Relaxed structures from a DFT study of these cases:
- an O vacancy with added 2 H near the interface of amorphous Al2O3 on SnO(001)
- an O vacancy near the interface of amorphous Al2O3 on SnO(001)

They can include metastable forms and reference structures, such as a clean host or a free molecule. Learned potentials proposed many of the starting structures, and made any amorphous part.

A periodic cell (Al50H2O122Sn48), relaxed in r2SCAN+rVV10:
222
Lattice="10.7281 0 0 0 10.7281 0 0 0 28.4067" pbc="T T T"
Sn 6.97 2.122 1.626
Sn 4.424 4.799 1.637
Sn 9.863 4.835 1.614
Sn 7.128 7.527 1.609
Sn 9.666 10.213 1.633
Sn 1.637 2.153 1.68
Sn 1.8 7.565 1.857
Sn 4.246 10.162 1.857
O 8.413 3.485 2.662
O 5.859 6.135 2.741
O 8.546 6.174 2.746
O 0.218 0.836 2.813
O 5.57 0.776 2.833
O 8.247 0.814 2.808
O 3.044 3.49 2.82
O 0.514 6.203 2.829
O 3.179 6.185 2.837
O 5.707 8.818 2.781
O 0.342 8.896 2.804
O 2.884 0.811 2.905
O 0.359 3.516 2.912
O 5.727 3.453 2.867
O 8.397 8.856 2.859
O 3.027 8.845 3.108
Sn 9.65 2.17 3.947
Sn 7.153 4.814 3.901
Sn 4.33 2.168 4.016
Sn 1.758 4.811 4.009
Sn 4.513 7.444 4.028
Sn 9.768 7.513 3.965
Sn 7.018 10.183 3.98
Sn 1.557 10.246 4.067
Sn 1.633 2.081 6.445
Sn 9.795 4.723 6.446
Sn 7.032 2.092 6.48
Sn 4.489 4.802 6.456
Sn 1.827 7.452 6.455
Sn 7.179 7.47 6.493
Sn 4.379 10.138 6.491
Sn 9.675 10.111 6.475
O 3.034 3.448 7.486
O 0.521 6.075 7.537
O 0.259 0.708 7.592
O 2.939 0.744 7.569
O 8.306 0.71 7.565
O 5.63 0.773 7.647
O 8.403 3.415 7.562
O 3.196 6.126 7.608
O 5.888 6.128 7.599
O 8.568 6.099 7.596
O 0.415 8.759 7.562
O 5.79 8.817 7.598
O 0.346 3.4 7.678
O 5.715 3.455 7.691
O 3.105 8.791 7.695
O 8.468 8.764 7.739
Sn 4.316 2.127 8.736
Sn 1.774 4.77 8.686
Sn 1.661 10.108 8.709
Sn 9.758 2.048 8.826
Sn 7.155 4.768 8.766
Sn 9.87 7.401 8.765
Sn 4.503 7.469 8.819
Sn 7.039 10.149 8.801
H 2.235 4.004 10.948
Sn 1.899 1.419 11.081
Sn 7.081 1.875 11.145
Sn 9.67 4.463 11.253
Sn 7.212 7.534 11.312
Sn 9.861 9.973 11.307
Sn 4.362 10.226 11.303
Sn 4.689 4.892 11.386
Sn 1.994 7.43 11.35
O 2.697 3.627 11.732
O 8.481 0.681 12.309
O 8.012 3.389 12.31
O 0.407 8.518 12.282
O 5.789 0.741 12.367
O 0.718 5.933 12.378
O 8.692 5.985 12.387
O 5.844 8.809 12.441
O 0.478 0.49 12.546
O 6.103 6.18 12.466
O 3.43 6.257 12.473
O 8.543 8.698 12.637
O 0.032 3.334 12.654
O 3.134 9.036 12.749
H 5.279 3.872 12.914
Sn 9.981 7.242 13.334
Sn 1.714 4.415 13.408
Sn 7.03 10.213 13.58
Sn 9.807 1.798 13.667
Sn 7.14 4.754 13.656
Sn 4.575 7.57 13.716
Sn 1.711 10.12 14.064
O 2.711 1.172 14.241
Sn 4.096 2.083 15.346
O 10.486 4.467 15.571
Al 10.411 6.456 15.819
O 1.531 6.156 16.039
Al 1.39 4.417 16.383
O 3.133 8.67 16.427
O 2.586 3.221 16.741
O 0.116 8.086 16.692
O 8.987 5.955 16.902
Al 1.893 7.624 16.91
Al 9.578 4.287 17.07
O 3.534 0.752 17.153
O 0.534 1.463 17.337
O 8.871 10.682 17.295
Al 3.878 9.792 17.478
O 8.637 2.902 17.571
Al 9.873 9.209 17.613
Al 2.181 1.782 17.691
O 5.724 3.897 17.722
Al 9.656 1.428 17.872
O 8.313 8.445 17.95
O 0.382 4.566 17.99
O 5.637 9.352 17.971
Al 7.329 10.128 18.149
Al 6.964 2.887 18.37
Al 8.398 6.75 18.352
O 4.388 6.643 18.471
O 1.763 7.068 18.637
O 6.702 1.146 18.687
O 6.791 6.534 18.882
Al 5.588 7.824 18.93
Al 5.765 5.054 19.031
O 2.906 9.547 18.972
O 10.696 9.354 19.207
Al 0.552 5.806 19.303
O 2.36 1.778 19.539
O 9.509 6.075 19.547
O 9.544 1.148 19.595
Al 3.275 6.117 19.685
O 7.124 4.004 19.782
Al 1.547 8.518 19.881
O 7.676 10.016 19.941
Al 2.96 0.154 20.116
O 1.964 4.911 20.091
O 4.602 5.098 20.429
Al 9.522 9.998 20.438
Al 6.462 0.684 20.46
O 4.581 0.482 20.702
Al 2.159 3.2 20.686
O 5.696 8.313 20.673
O 0.573 7.179 20.762
O 3.025 7.335 20.993
Al 9.995 1.935 21.053
O 1.88 9.864 21.154
Al 9.442 6.582 21.325
O 8.949 8.37 21.278
O 6.289 2.213 21.39
O 0.635 2.931 21.453
Al 7.239 8.91 21.515
Al 7.285 3.812 21.557
O 3.591 3.074 21.729
O 10.089 0.311 21.813
O 8.888 3.075 21.814
O 7.884 5.719 21.872
Al 4.492 7.843 21.908
Al 4.685 1.738 21.985
Al 1.484 6.346 22.087
O 6.899 10.596 22.088
Al 4.357 4.759 22.211
O 10.603 5.476 22.318
O 4.999 6.405 22.725
Al 2.107 9.347 22.815
Al 10.131 3.817 22.928
O 2.647 5.202 22.866
O 6.03 4.228 22.978
O 3.875 9.13 22.966
Al 6.747 6.256 23.13
O 6.905 8.149 23.074
O 1.496 7.729 23.255
Al 10.532 0.494 23.537
Al 7.407 0.521 23.611
O 4.416 1.005 23.551
O 1.389 10.53 23.846
O 10.575 2.228 23.861
O 7.305 2.185 24.103
O 8.973 10.604 24.109
O 9.123 4.304 24.328
Al 4.684 9.884 24.376
O 4.016 3.587 24.609
Al 2.674 4.742 24.615
Al 5.877 3.265 24.664
O 7.164 6.534 24.829
O 6.432 10.309 24.806
Al 6.944 8.348 24.892
Al 1.456 7.346 24.978
Al 3.753 1.736 25.097
O 1.081 4.225 25.163
O 5.149 8.307 25.236
Al 8.386 2.888 25.436
O 2.907 6.343 25.411
Al 0.511 2.464 25.548
O 10.667 6.632 25.457
O 3.624 10.542 25.638
O 2.115 1.763 25.69
Al 10.086 4.94 25.694
O 1.455 8.828 25.817
Al 1.705 10.649 25.831
O 10.706 0.521 25.924
O 5.315 1.954 25.881
O 6.989 3.939 25.886
Al 9.114 10.509 25.905
O 8.475 8.774 25.996
Al 7.07 5.621 26.341
Al 4.33 7.136 26.311
Al 6.34 0.657 26.423
O 8.042 1.109 26.392
O 9.87 3.227 26.424
Al 9.584 7.465 26.668
O 8.773 5.879 26.843
O 5.556 6.137 26.977
O 3.444 8.178 27.437
Al 3.898 9.935 27.445
Al 1.603 8.618 27.639
O 5.572 10.378 27.552
O 2.126 10.348 27.672
O 10.662 8.096 27.856

A periodic cell (Al50H2O122Sn48, charge +2), relaxed in r2SCAN+rVV10:
222
Lattice="10.7281 0 0 0 10.7281 0 0 0 28.4067" pbc="T T T"
Sn 7.139 2.066 1.604
Sn 4.564 4.762 1.616
Sn 10.005 4.828 1.589
Sn 7.178 7.478 1.588
Sn 9.739 10.199 1.615
Sn 1.808 2.144 1.668
Sn 1.844 7.563 1.841
Sn 4.306 10.127 1.831
O 8.605 3.451 2.641
O 8.632 6.137 2.718
O 5.693 0.712 2.787
O 0.352 0.839 2.758
O 5.921 3.39 2.839
O 5.947 6.08 2.785
O 3.26 6.171 2.779
O 5.731 8.758 2.764
O 8.422 8.818 2.828
O 0.364 8.902 2.813
O 8.373 0.789 2.881
O 0.55 3.52 2.887
O 3.239 3.479 2.854
O 0.592 6.212 2.874
O 3.012 0.807 2.96
O 3.045 8.824 3.122
Sn 9.818 2.159 3.918
Sn 7.298 4.761 3.871
Sn 9.822 7.497 3.94
Sn 4.502 2.129 3.993
Sn 1.905 4.812 3.985
Sn 4.566 7.408 4.001
Sn 7.084 10.135 3.953
Sn 1.631 10.24 4.048
Sn 7.205 2.01 6.442
Sn 1.827 2.082 6.427
Sn 9.979 4.731 6.421
Sn 4.624 4.771 6.425
Sn 7.24 7.42 6.457
Sn 1.873 7.492 6.463
Sn 4.442 10.117 6.461
Sn 9.796 10.08 6.481
O 0.417 0.731 7.544
O 3.252 3.456 7.544
O 5.823 8.763 7.543
O 5.776 0.701 7.604
O 8.633 3.349 7.56
O 5.943 3.386 7.598
O 8.662 6.04 7.601
O 0.611 6.097 7.603
O 3.281 6.134 7.589
O 5.976 6.078 7.649
O 0.445 8.781 7.622
O 8.459 0.673 7.704
O 3.093 0.78 7.654
O 0.569 3.414 7.654
O 8.495 8.711 7.734
O 3.137 8.817 7.719
Sn 9.894 2.03 8.745
Sn 4.512 2.086 8.716
Sn 7.326 4.701 8.688
Sn 1.927 4.772 8.669
Sn 4.568 7.439 8.756
Sn 9.927 7.394 8.771
Sn 7.111 10.072 8.773
Sn 1.765 10.157 8.774
Sn 5.021 4.63 10.902
H 2.499 4.364 11.072
Sn 7.23 1.787 11.273
Sn 9.94 4.459 11.289
Sn 7.128 7.408 11.316
Sn 1.87 7.404 11.373
Sn 9.957 10.012 11.389
Sn 4.491 10.16 11.634
H 5.715 3.253 11.942
O 3.046 4.154 11.866
Sn 1.966 1.809 11.984
O 6.018 5.825 12.317
O 0.639 5.867 12.382
O 8.678 5.924 12.448
O 0.461 8.523 12.424
O 5.939 0.642 12.517
O 8.568 0.577 12.504
O 0.381 3.124 12.512
O 8.37 3.271 12.466
O 5.816 8.677 12.476
O 8.53 8.616 12.621
O 0.486 0.444 12.703
O 2.996 6.823 13.061
Sn 9.924 7.251 13.391
O 3.449 9.595 13.403
Sn 7.285 4.737 13.6
Sn 2.141 4.977 13.591
Sn 9.782 1.959 13.742
Sn 7.187 10.068 13.692
O 2.506 1.557 14.075
Sn 4.475 7.847 14.127
Sn 1.678 10.301 14.356
Sn 3.982 2.298 15.39
O 10.431 4.483 15.565
Al 10.34 6.466 15.865
O 1.464 6.163 16.076
O 3.076 8.652 16.367
Al 1.285 4.429 16.457
O 2.504 3.232 16.743
O 0.05 8.107 16.677
O 8.899 5.955 16.889
Al 1.823 7.641 16.947
O 3.402 0.756 16.968
Al 9.482 4.283 17.058
O 0.438 1.51 17.289
O 8.796 10.677 17.271
Al 3.806 9.811 17.43
O 8.538 2.895 17.529
Al 9.786 9.204 17.62
Al 2.083 1.765 17.68
O 5.608 3.858 17.704
Al 9.565 1.429 17.854
O 8.225 8.437 17.928
O 5.544 9.359 17.928
O 0.275 4.571 17.999
Al 7.247 10.124 18.132
Al 8.297 6.745 18.348
Al 6.876 2.87 18.355
O 4.251 6.686 18.425
O 1.652 7.088 18.64
O 6.611 1.132 18.654
O 6.673 6.52 18.817
Al 5.485 7.824 18.901
O 2.797 9.6 18.894
Al 5.683 5.027 19.014
O 10.61 9.354 19.203
Al 0.458 5.814 19.33
O 2.305 1.772 19.492
O 9.413 6.082 19.538
O 9.458 1.157 19.571
O 7.049 4.003 19.747
Al 3.196 6.128 19.677
Al 1.459 8.515 19.889
O 7.595 10.015 19.917
O 1.895 4.908 20.046
Al 2.885 0.15 20.106
Al 6.387 0.679 20.443
O 4.527 5.115 20.4
Al 9.434 9.996 20.438
O 5.615 8.311 20.64
O 4.506 0.48 20.676
Al 2.089 3.203 20.656
O 0.486 7.171 20.762
Al 9.916 1.939 21.034
O 2.943 7.362 20.96
O 1.813 9.859 21.131
Al 9.343 6.582 21.326
O 8.861 8.37 21.265
O 6.215 2.217 21.353
O 0.565 2.925 21.403
Al 7.206 3.815 21.537
Al 7.151 8.909 21.503
O 3.523 3.078 21.688
O 10.013 0.315 21.792
O 8.811 3.083 21.791
O 7.789 5.72 21.849
Al 4.414 7.847 21.89
Al 4.614 1.742 21.962
Al 1.384 6.346 22.101
O 6.822 10.598 22.067
Al 4.275 4.759 22.195
O 10.51 5.472 22.305
O 4.91 6.404 22.703
O 2.56 5.2 22.839
Al 2.034 9.35 22.805
Al 10.035 3.819 22.927
O 3.8 9.135 22.944
O 5.95 4.228 22.951
Al 6.656 6.253 23.118
O 6.808 8.147 23.055
O 1.415 7.736 23.247
Al 10.454 0.5 23.521
O 4.341 1.009 23.525
Al 7.329 0.528 23.593
O 10.502 2.236 23.833
O 1.314 10.539 23.824
O 7.227 2.192 24.085
O 8.895 10.607 24.085
O 9.036 4.31 24.323
Al 4.612 9.887 24.352
Al 5.799 3.27 24.647
O 3.937 3.593 24.575
Al 2.593 4.746 24.595
O 7.086 6.536 24.814
O 6.357 10.314 24.788
Al 6.868 8.349 24.879
Al 1.378 7.352 24.973
Al 3.673 1.745 25.069
O 0.999 4.233 25.14
O 5.073 8.315 25.222
Al 8.303 2.891 25.432
O 2.831 6.348 25.39
Al 0.434 2.474 25.524
O 10.591 6.638 25.455
O 3.544 10.544 25.608
O 2.038 1.77 25.67
Al 10.006 4.946 25.687
O 1.368 8.84 25.803
Al 1.625 10.661 25.808
O 10.627 0.528 25.899
O 5.232 1.96 25.857
O 6.905 3.943 25.877
Al 9.035 10.514 25.88
O 8.403 8.779 25.989
Al 6.994 5.627 26.33
Al 4.256 7.137 26.29
Al 6.26 0.664 26.397
O 7.964 1.114 26.373
O 9.795 3.23 26.411
Al 9.514 7.47 26.669
O 8.697 5.884 26.842
O 5.484 6.15 26.972
O 3.366 8.182 27.413
Al 3.823 9.937 27.393
O 5.487 10.402 27.543
Al 1.532 8.629 27.615
O 2.061 10.355 27.661
O 10.602 8.088 27.867

A periodic cell (Al50H2O122Sn48, charge +1, net moment 1 μB), relaxed in r2SCAN+rVV10:
222
Lattice="10.7281 0 0 0 10.7281 0 0 0 28.4067" pbc="T T T"
Sn 7.151 2.104 1.645
Sn 10.01 4.864 1.635
Sn 7.159 7.505 1.631
Sn 1.818 2.168 1.706
Sn 4.575 4.773 1.66
Sn 9.725 10.237 1.654
Sn 1.822 7.583 1.867
Sn 4.296 10.14 1.858
O 8.625 3.491 2.684
O 8.624 6.18 2.739
O 5.694 0.733 2.785
O 0.351 0.87 2.782
O 5.938 6.099 2.829
O 3.247 6.184 2.78
O 5.702 8.775 2.808
O 0.34 8.928 2.834
O 8.376 0.827 2.919
O 5.942 3.41 2.89
O 3.26 3.487 2.89
O 0.572 3.55 2.916
O 0.582 6.242 2.921
O 8.393 8.861 2.854
O 3.013 0.813 2.982
O 3.02 8.838 3.136
Sn 7.305 4.795 3.924
Sn 4.514 2.136 4.034
Sn 9.83 2.193 3.964
Sn 1.916 4.835 4.028
Sn 4.539 7.42 4.04
Sn 9.802 7.535 3.982
Sn 7.068 10.171 3.991
Sn 1.621 10.26 4.083
Sn 1.854 2.111 6.51
Sn 7.228 2.072 6.499
Sn 4.641 4.771 6.513
Sn 10.006 4.781 6.511
Sn 7.193 7.443 6.516
Sn 1.831 7.469 6.526
Sn 4.396 10.121 6.511
Sn 9.753 10.138 6.52
O 5.776 0.715 7.572
O 0.402 0.77 7.576
O 3.307 3.438 7.641
O 8.678 3.416 7.617
O 3.27 6.127 7.595
O 8.645 6.114 7.608
O 0.374 8.813 7.635
O 5.746 8.767 7.614
O 8.454 0.749 7.75
O 3.083 0.755 7.717
O 0.623 3.445 7.727
O 5.988 3.397 7.707
O 0.602 6.125 7.735
O 5.957 6.092 7.72
O 8.42 8.79 7.747
O 3.067 8.794 7.766
Sn 4.555 2.07 8.799
Sn 9.911 2.08 8.812
Sn 7.334 4.744 8.797
Sn 1.968 4.778 8.802
Sn 9.873 7.45 8.817
Sn 4.511 7.466 8.816
Sn 7.069 10.126 8.815
Sn 1.705 10.16 8.811
Sn 4.64 4.968 10.952
Sn 10.174 4.554 11.233
Sn 7.152 7.325 11.277
Sn 1.849 7.534 11.344
Sn 4.469 9.951 11.301
Sn 7.181 1.866 11.429
Sn 9.773 10.1 11.364
Sn 2.198 1.674 11.735
O 5.874 0.406 12.32
O 3.75 3.474 12.326
O 6.06 5.724 12.323
O 8.691 6.012 12.252
O 3.319 6.12 12.275
O 0.926 3.29 12.426
O 5.668 8.49 12.449
O 0.266 8.618 12.372
O 0.47 0.545 12.513
O 8.91 3.361 12.452
O 0.675 5.99 12.492
O 8.365 8.656 12.612
O 8.494 0.658 12.688
H 6.408 3.037 12.829
H 4.505 3.069 12.789
O 2.987 8.846 12.818
Sn 9.834 7.282 13.357
Sn 2.135 4.689 13.451
Sn 7.436 4.617 13.55
Sn 9.998 1.988 13.696
Sn 4.415 7.37 13.731
Sn 7.019 10.006 13.671
O 2.708 1.166 13.898
Sn 1.591 10.049 14.048
Sn 3.958 2.086 15.321
O 10.441 4.491 15.513
Al 10.344 6.473 15.812
O 1.459 6.181 16.026
Al 1.33 4.435 16.341
O 3.084 8.655 16.356
O 2.469 3.156 16.645
O 0.057 8.115 16.655
O 8.934 5.951 16.88
Al 1.831 7.643 16.898
O 3.42 0.727 16.991
Al 9.524 4.281 17.017
O 0.452 1.398 17.311
O 8.791 10.675 17.256
Al 3.818 9.778 17.42
O 8.575 2.897 17.518
Al 9.803 9.213 17.597
Al 2.085 1.741 17.659
O 5.645 3.872 17.692
Al 9.573 1.416 17.849
O 0.33 4.554 17.94
O 8.25 8.434 17.923
O 5.564 9.346 17.929
Al 7.258 10.117 18.12
Al 6.903 2.877 18.34
Al 8.334 6.739 18.332
O 4.307 6.652 18.43
O 6.633 1.137 18.648
O 1.687 7.081 18.61
O 6.718 6.521 18.835
Al 5.521 7.816 18.9
O 2.828 9.576 18.902
Al 5.705 5.037 19.002
O 10.626 9.352 19.187
Al 0.494 5.795 19.273
O 2.327 1.766 19.477
O 9.452 6.06 19.518
O 9.456 1.148 19.569
O 7.069 3.997 19.743
Al 3.22 6.117 19.663
Al 1.476 8.511 19.86
O 7.606 10.007 19.907
O 1.917 4.897 20.028
Al 2.906 0.143 20.091
Al 6.407 0.678 20.432
O 4.549 5.1 20.399
Al 9.451 9.992 20.42
Al 2.11 3.193 20.638
O 5.634 8.305 20.639
O 4.526 0.475 20.669
O 0.512 7.166 20.738
Al 9.932 1.932 21.024
O 2.966 7.34 20.958
O 1.831 9.852 21.12
O 8.883 8.361 21.247
Al 9.379 6.573 21.299
O 6.233 2.21 21.352
O 0.584 2.917 21.385
Al 7.226 3.809 21.526
Al 7.173 8.903 21.491
O 3.537 3.068 21.683
O 10.033 0.306 21.783
O 8.831 3.075 21.787
O 7.819 5.714 21.84
Al 4.433 7.837 21.883
Al 4.631 1.735 21.954
Al 1.413 6.344 22.077
O 6.846 10.593 22.058
Al 4.297 4.752 22.185
O 10.539 5.467 22.294
O 4.936 6.398 22.698
O 2.584 5.197 22.83
Al 2.051 9.344 22.79
Al 10.058 3.817 22.914
O 5.972 4.222 22.945
O 3.818 9.127 22.938
O 6.837 8.143 23.047
Al 6.685 6.25 23.106
O 1.433 7.729 23.235
Al 10.476 0.495 23.511
O 4.359 1.002 23.518
Al 7.348 0.522 23.585
O 10.528 2.232 23.82
O 1.334 10.53 23.815
O 7.248 2.185 24.078
O 8.915 10.604 24.078
O 9.059 4.304 24.312
Al 4.628 9.881 24.348
Al 5.819 3.265 24.637
O 3.957 3.588 24.568
Al 2.614 4.743 24.585
O 7.107 6.53 24.805
O 6.375 10.308 24.78
Al 6.887 8.343 24.869
Al 1.396 7.349 24.962
Al 3.694 1.738 25.063
O 1.02 4.228 25.132
O 5.091 8.309 25.214
Al 8.323 2.885 25.423
O 2.849 6.345 25.382
O 10.609 6.633 25.444
Al 0.455 2.469 25.514
O 3.565 10.541 25.607
O 2.058 1.764 25.66
Al 10.025 4.941 25.677
O 5.254 1.955 25.848
O 1.392 8.833 25.798
Al 1.647 10.653 25.804
O 10.647 0.523 25.888
O 6.927 3.938 25.865
Al 9.056 10.508 25.873
O 8.419 8.774 25.976
Al 7.011 5.621 26.321
Al 4.271 7.136 26.287
Al 6.279 0.658 26.392
O 7.983 1.108 26.365
O 9.815 3.224 26.399
Al 9.529 7.465 26.659
O 8.714 5.879 26.83
O 5.498 6.141 26.955
O 3.384 8.179 27.414
Al 3.84 9.935 27.408
O 5.506 10.398 27.537
Al 1.546 8.626 27.619
O 2.076 10.353 27.654
O 10.611 8.096 27.849

A periodic cell (Al50H2O122Sn48), relaxed in r2SCAN+rVV10:
222
Lattice="10.7281 0 0 0 10.7281 0 0 0 28.4067" pbc="T T T"
Sn 7.096 2.047 1.646
Sn 9.949 4.767 1.62
Sn 7.124 7.459 1.623
Sn 9.704 10.146 1.634
Sn 1.768 2.034 1.694
Sn 4.52 4.673 1.652
Sn 1.81 7.443 1.834
Sn 4.294 10.039 1.86
O 8.557 3.439 2.716
O 8.576 6.126 2.718
O 0.317 0.742 2.81
O 5.668 0.672 2.796
O 3.208 6.037 2.815
O 5.89 6.038 2.782
O 0.333 8.802 2.793
O 8.342 0.775 2.894
O 0.502 3.423 2.893
O 3.192 3.352 2.872
O 5.872 3.353 2.911
O 0.541 6.116 2.901
O 5.702 8.711 2.863
O 8.387 8.81 2.863
O 2.977 0.68 2.981
O 3.012 8.698 3.123
Sn 7.245 4.748 3.914
Sn 4.457 2.038 4.031
Sn 9.782 2.097 3.961
Sn 1.854 4.702 4.014
Sn 4.504 7.317 4.041
Sn 9.781 7.445 3.955
Sn 7.059 10.118 3.997
Sn 1.598 10.119 4.068
Sn 1.788 1.939 6.505
Sn 7.156 2.036 6.476
Sn 4.543 4.641 6.481
Sn 9.908 4.664 6.482
Sn 1.762 7.301 6.484
Sn 7.134 7.416 6.491
Sn 4.38 10.011 6.494
Sn 9.73 10.031 6.497
O 5.743 0.669 7.529
O 8.543 6.057 7.539
O 0.372 0.6 7.621
O 3.208 3.265 7.612
O 8.581 3.369 7.648
O 3.177 5.946 7.594
O 5.857 6.047 7.632
O 0.345 8.644 7.592
O 3.056 0.579 7.7
O 8.415 0.699 7.661
O 0.517 3.275 7.692
O 5.897 3.358 7.71
O 0.511 5.954 7.692
O 3.039 8.62 7.683
O 5.711 8.729 7.683
O 8.389 8.747 7.736
Sn 4.49 1.952 8.786
Sn 9.831 1.969 8.79
Sn 1.867 4.614 8.778
Sn 7.233 4.727 8.768
Sn 4.441 7.317 8.773
Sn 9.811 7.333 8.786
Sn 1.692 9.966 8.786
Sn 7.053 10.098 8.8
Sn 4.532 4.713 11.191
Sn 1.754 7.194 11.242
Sn 1.883 1.755 11.285
Sn 9.864 4.519 11.329
Sn 7.101 7.325 11.302
Sn 9.699 9.909 11.297
Sn 4.419 9.968 11.413
Sn 7.229 1.982 11.514
O 8.602 6.049 12.142
O 0.425 0.405 12.297
O 3.091 5.826 12.278
O 5.7 6.102 12.275
O 3.506 3.17 12.382
O 0.303 8.455 12.366
O 8.452 0.55 12.515
O 5.757 0.737 12.52
O 0.718 3.068 12.465
O 0.489 5.772 12.485
O 3.01 8.523 12.462
O 5.72 8.779 12.608
O 3.069 0.496 12.676
O 8.748 3.252 12.69
O 8.397 8.624 12.67
H 6.14 3.344 12.889
Sn 9.763 7.152 13.377
Sn 1.979 4.446 13.512
Sn 4.462 7.211 13.616
Sn 1.654 9.81 13.636
Sn 10.034 1.792 13.695
Sn 4.396 1.831 13.787
Sn 7.096 10.03 13.752
Sn 7.328 4.004 14.242
H 7.384 2.246 14.766
O 10.489 4.528 15.618
Al 10.402 6.511 15.865
O 1.509 6.245 16.031
O 3.099 8.796 16.402
Al 1.395 4.516 16.504
O 0.117 8.187 16.64
O 8.971 6.043 16.926
Al 1.894 7.706 16.922
O 2.625 3.473 17.008
Al 9.569 4.376 17.123
O 8.91 0.04 17.293
O 0.588 1.611 17.297
O 8.667 2.963 17.585
O 5.862 4.045 17.625
Al 9.89 9.284 17.617
Al 3.887 9.778 17.567
Al 2.213 1.999 17.798
O 3.415 0.698 17.873
Al 9.722 1.51 17.868
O 8.331 8.531 17.949
O 0.329 4.693 18.048
O 5.672 9.397 17.956
Al 7.352 10.209 18.159
Al 6.989 2.966 18.355
Al 8.381 6.842 18.38
O 4.392 6.675 18.466
O 1.748 7.098 18.627
O 6.722 1.227 18.68
O 6.78 6.632 18.913
Al 5.76 5.137 18.992
Al 5.553 7.898 18.959
O 3.081 9.309 19.09
O 0 9.423 19.19
Al 0.521 5.909 19.355
O 9.607 1.229 19.59
O 9.478 6.17 19.581
O 2.224 1.939 19.662
Al 3.255 6.153 19.672
Al 3.033 0.27 19.805
O 7.095 4.067 19.785
Al 1.6 8.57 19.911
O 7.695 10.11 19.949
O 1.912 5.01 20.183
O 4.588 5.135 20.41
Al 9.554 10.077 20.432
Al 6.444 0.773 20.451
O 4.579 0.577 20.638
O 5.694 8.394 20.688
Al 2.111 3.301 20.794
O 0.561 7.273 20.762
O 3.009 7.351 21.014
Al 9.997 2.023 21.063
O 1.901 9.995 21.069
O 8.954 8.464 21.29
O 6.259 2.29 21.411
Al 9.428 6.677 21.353
Al 7.24 8.998 21.517
O 0.588 3.052 21.586
Al 7.258 3.881 21.557
O 10.07 0.397 21.821
O 8.861 3.147 21.814
O 3.576 3.162 21.79
O 7.875 5.798 21.882
Al 4.469 7.919 21.895
Al 4.637 1.786 21.954
Al 1.498 6.425 22.063
O 6.87 10.673 22.089
Al 4.353 4.837 22.206
O 10.592 5.584 22.342
O 4.996 6.487 22.714
Al 2.102 9.481 22.729
Al 10.118 3.902 22.918
O 2.64 5.282 22.886
O 3.864 9.21 22.949
O 6.025 4.316 22.997
Al 6.738 6.334 23.131
O 6.918 8.229 23.082
O 1.499 7.845 23.216
Al 10.509 0.569 23.534
O 4.397 1.069 23.545
Al 7.395 0.599 23.603
O 1.373 10.612 23.833
O 10.498 2.29 23.918
O 7.3 2.257 24.114
O 8.957 10.668 24.116
O 9.121 4.394 24.334
Al 4.673 9.968 24.344
O 4.005 3.664 24.636
Al 2.664 4.816 24.617
Al 5.872 3.343 24.663
O 7.151 6.614 24.838
O 6.421 10.387 24.811
Al 1.452 7.438 24.925
Al 6.939 8.427 24.889
Al 3.741 1.822 25.084
O 1.078 4.291 25.184
O 5.141 8.392 25.242
Al 8.396 2.973 25.417
O 2.894 6.428 25.399
O 10.675 6.713 25.454
Al 0.495 2.534 25.564
O 3.609 10.602 25.623
O 2.103 1.827 25.689
Al 10.093 5.018 25.692
O 1.434 8.902 25.804
Al 1.691 10.72 25.801
O 5.302 2.024 25.877
O 6.988 4.011 25.892
Al 9.101 10.585 25.905
O 10.698 0.578 25.962
O 8.473 8.848 26.016
Al 7.069 5.695 26.34
Al 4.325 7.197 26.289
Al 6.327 0.728 26.414
O 8.03 1.173 26.412
O 9.86 3.312 26.443
Al 9.594 7.54 26.663
O 8.774 5.963 26.855
O 5.55 6.209 26.986
O 3.431 8.23 27.427
Al 3.89 9.986 27.385
Al 1.603 8.677 27.595
O 5.537 10.488 27.578
O 2.134 10.398 27.68
O 10.676 8.147 27.879
